Simulation summary

According to r2SCAN ΔSCF on r2SCAN+rVV10 geometries, a C atom (in C4H12NO3Si; bonded to 2 H, N and C; one of 2 alike) of the adsorbed product of the step O-SiH2(NEt2)* + O3 → O-SiH(NEt2)(OOOH)* (earlier: SiH2(NEt2)2 binds at O-H and loses NEt2 as HNEt2) on low-cristobalite SiO2 (101) facet terminated by single silanols at 4.9/nm² (coverage = 0.61/nm2) (remark: not checked against measurements; the product may have lower forms) has a C 1s core-level shift (CLS) vs. gas-phase BDEAS C bonded to 2 H, N and C of -0.01 eV, an initial-state part of the C 1s shift (relative to C bonded to 2 H, N and C in gaseous SiH2(NEt2)2) of 0.62 eV and a final-state (screening) part of the C 1s shift (relative to C bonded to 2 H, N and C in gaseous SiH2(NEt2)2) of -0.63 eV.
According to LAK ΔSCF on r2SCAN geometries, an In atom (with a share of the trapped electrons; neighbours O at 2.18, 2.23, 2.24, 2.29 and 2.47 Å; nearest metal In at 2.87 Å; 3.51 Å from the defect) at interstitial H (charge -1; as a hydroxyl; nearest metals Ga at 2.4 Å, In at 2.5 Å, In at 2.7 Å, In at 2.7 Å and In at 2.8 Å) in amorphous InGaO_x (In/Ga = 2/1) (remark: not checked against measurements; a learned potential made the glass; metals trap two of the electrons, and in HSE06 such forms are almost never as stable as charge +1; without the cell's charged background, about 0.2 eV higher per unit of positive charge) has an In 3d XPS binding energy shift vs. the mean over In atoms in the defect-free film of -0.19 eV.
At the DFT-r2SCAN level, an O atom (bonded to 2 In and 1 Ga; 2.86 Å from the defect) at interstitial H (charge +1; as a hydroxyl; nearest metals In at 2.4 Å, In at 2.6 Å, In at 2.7 Å, Ga at 2.8 Å and Ga at 2.8 Å) in non-crystalline In–Ga–Zn oxide with [In]:[Ga]:[Zn] = 4:1:1 (remark: not checked against measurements; a learned potential made the glass; includes a lasting rearrangement of the glass; without the cell's charged background, about 0.2 eV higher per unit of positive charge; with the core hole its sign may differ) shows an initial-state O 1s binding energy relative to the average for oxygen in the defect-free film of -0.07 eV and an O 1s binding energy shift without final-state effects, relative to the same atom in the absence of the defect of 0.12 eV.
According to harmonic transition-state theory on r2SCAN+rVV10//rev-vdW-DF2, the reaction Si(CH3)2(N(C(CH3)(NCH(CH3)2))(CH(CH3)2))* → iPr-amd* + Si(CH3)2* on Co(0001) (iPr-amd: N,N'-diisopropylacetamidinate) (remark: the same calculation in rev-vdW-DF2 missed its lab check on barriers; its magnetic state may differ from rev-vdW-DF2's) has a decadic logarithm of the forward rate coefficient in s⁻¹ at 200 °C of 5.9, a decadic logarithm of the forward rate coefficient in s⁻¹ at 300 °C of 7.2, a decadic logarithm of the forward rate coefficient in s⁻¹ at 400 °C of 8.1 and a log10 of the reverse rate coefficient in s⁻¹ per surface site at 300 °C, for unit coverages of the reacting species of 2.4.
According to BEEF-vdW on rev-vdW-DF2 geometries, an ordered monolayer of the phosphonic acid C4H11O3P (R-PO(OH)2 → RPO3* + H2, R = butyl) on uncoated RuAl(110) substrate (coverage 3.99 molecules nm⁻², 1 per surface cell) (remark: this kind of calculation missed its lab check; r2SCAN+rVV10's magnetism here may be an artefact; such changes were mostly too negative) has a change in work function after coating (Δφ) of -1.18 eV.
At the RPBE on rescaled rev-vdW-DF2 geometries level, a single I_Ni substitutional defect in the first atomic layer of ferromagnetic Ni(100) (I does not stay on-site when relaxed) (remark: the same calculation in rev-vdW-DF2 missed its lab check on pure metals; metastable, as the impurity lies lower away from the site) shows a substitution energy with I referenced to HI(g) − ½ H2(g) and Ni to ferromagnetic bulk Ni of -1.10 eV and an energy of the impurity at this site relative to the same kind of site 5.2 Å deep (negative means more stable here) of -3.77 eV.
At the RPBE level, a near-interface Ga dangling bond backed by three As, HfO2 on GaAs(110) (1.0 Å into the GaAs from interface 2, the lower (110) face of GaAs against HfO2, total charge 0, reaction: Ga• + HCl → Ga-Cl + H) (remark: one path at one site in one model; not checked against measurements) shows a ΔE of reaction, isolated reactants to isolated products of 1.72 eV.
At the r2SCAN+rVV10//rev-vdW-DF2 level, solid Ru(C10H18N2P)(C5Me5) (C10H18N2P has SMILES CC(C)(C)c1n[n-]c(C(C)(C)C)p1) (molecular crystal, space group C2/c, 4 formula units per primitive cell) (remark: the same calculation in rev-vdW-DF2 missed its lab check on differences between like compounds) shows a magnitude of the static lattice energy (vibrations neglected) of 129.5 kJ/mol and a subl. enthalpy (298 K, ΔE_static − 2RT approximation) of 124.5 kJ/mol.
At the LAK with a full core hole on r2SCAN geometries level, an O atom (neighbours Ga at 1.85 Å (which has 4 O), Ga at 1.89 Å (4 O), Ga at 1.98 Å (5 O), In at 2.49 Å (6 O); 2.43 Å from the defect) at an O vacancy (charge +2; the missing O was bonded to 1 In, 2 Ga and 1 Zn; nearest metals In at 2.0 Å, Ga at 2.3 Å, Zn at 2.4 Å, Ga at 2.4 Å and In at 2.7 Å) in non-crystalline In–Ga–Zn oxide with [In]:[Ga]:[Zn] = 1:3:2 (remark: such values missed their lab check; a learned potential made the glass; includes a lasting rearrangement of the glass) shows an E_onset(with defect) − E_onset(without defect) for the same atom's O K-edge absorption of 0.37 eV and an O K-edge XAS centroid shift vs. the same atom in the defect-free structure of -0.46 eV.
According to r2SCAN+rVV10 on rescaled rev-vdW-DF2 geometries, Zr-substituted Mo(100) (one host atom replaced in the top layer) (remark: the same calculation in rev-vdW-DF2 missed its lab check on pure metals) has an E_sub (Zr replacing Mo, solid Zr and Mo as references) of -1.37 eV and an energy of the impurity at this site relative to the same kind of site 4.6 Å deep (negative means more stable here) of -1.62 eV.
At the HSE06 on r2SCAN geometries level, an O vacancy holding one H (charge 0; as H on metal; the missing O was bonded to 2 In and 1 Zn; nearest metals In at 2.0 Å, In at 2.0 Å, Zn at 2.2 Å, Ga at 2.9 Å and Ga at 3.0 Å) in InGaZnO4 with an amorphous structure (remark: not checked against measurements; a learned potential made the glass; it may ionize in a larger cell; this form is never the stable one in HSE06) shows a second-moment width √M2 of the full In, Ga and H ESR hyperfine envelope of 313.5 mT, a second-moment width √M2 of the full In, Ga and H ESR hyperfine envelope omitting the nucleus with the largest share of M2 of 147.3 mT and a PR_spin (fraction of cell, ≈170 atoms) of 0.051.
At the DFT-r2SCAN level, Zn0.67Mg0.33O (wurtzite, [V_O] = 4.17% of O sites, uncompensated) (fully relaxed, one Zn32Mg16O46 SQS, uniform switching through the layered hexagonal (P6_3/mmc) structure) (remark: the same calculation in r2SCAN+rVV10 missed its lab check; real films switch at far lower fields) shows an intrinsic switching field from the maximum slope of the energy path, forward of 12.8 MV/cm and an Ec,int from the path's maximum slope, backward direction of 13.2 MV/cm.